DFT results

1. NiZnAs (P4/nmm, #129): MS1 (remark: doubtful: it includes the strain energy of another functional's geometry) energy per atom referenced to the F-43m structure 16.73 meV/atom
2. In2Te3 (Imm2, #44): r²SCAN+D3(BJ) energy per atom referenced to the F-43m structure -48.35 meV/atom